ordered In₀.₂₅Ga₀.₇₅As₀.₅Sb₀.₅ (No. 156), neutral point defect V_As (next to 4 Ga), under +1.6% of biaxial strain in the (0001) plane, 32-atom cell by PBE -> mean outward displacement of first-shell atoms from the defect site -0.026 Å, maximum atomic displacement in the host lattice 0.642 Å
zirconium tantalum carbide ZrTa₇C₈ (No. 139), neutral point defect V_Ta (site 3 of 3), 32-atom cell by PBEsol -> mean outward displacement of first-shell atoms from the defect site 0.048 Å, maximum atomic displacement in the host lattice 0.080 Å
Li2MgMn3O8 (R-3m), neutral Mn-on-Li antisite, 28-atom cell by PBE -> mean outward displacement of first-shell atoms from the defect site -0.012 Å, maximum atomic displacement in the host lattice 0.085 Å
hafnium(IV) carbide (No. 139), neutral point defect V_Hf, under +0.5% of biaxial strain in the (001) plane, 32-atom cell by PBEsol -> mean outward displacement of first-shell atoms from the defect site 0.094 Å, maximum atomic displacement in the host lattice 0.097 Å